Simulation summary

TiAl₂BaO₆ [R3, #146] (67% unlike-species pairs, R3 ordering) was studied in r²SCAN, where its average volume per atom equals 13.5 Å3/atom. Within MACE-MPA-0 (machine-learned potential), Fe₃CdN₄ [Pc, #7] is found to have a Hill shear modulus of 32.69 GPa, an E_Hill of 87.55 GPa, a Hill-averaged Poisson ratio of 0.339, a polycrystalline longitudinal sound velocity of 4.625 km/s, a polycrystalline shear wave velocity of 2.281 km/s and an elastic Debye temperature θ_D of 341.8 K. Be₃Cd₅S₇Te [Cm, #8] was studied in PBEsol, where its average volume per atom equals 21.2 Å3/atom. TaBi₂NaO₆ [R3, #146] (100% unlike-species pairs, R3 ordering) was studied in HSE06, where its calculated E_gap equals 4.39 eV. CuPdCo₄ [P6̄, #174] was studied in WC, where its density of electronic states g(E) within roughly 0.2 eV on either side of the Fermi level equals 0.920 states/eV per atom, its spin polarization near the Fermi level equals -68.84 % and its largest local magnetic moment (spin contribution) equals 1.766 Bohr magnetons. In8P7Sb [P-4m2] (on the lattice of In8As7Sb) was studied in HISS+SOC, where its calculated lowest direct bandgap equals 0.872 eV. Within MS1, InAg [P6/mmm, #191] is found to have a density of electronic states g(E) within roughly 0.2 eV on either side of the Fermi level of 0.335 states/eV per atom. Within PBEsol, RbAgC2 [P4/mmm] is found to have an elastic modulus C33 of 287.2 GPa, an elastic modulus C44 of 1.83 GPa and a Hill-averaged Poisson ratio of 0.292.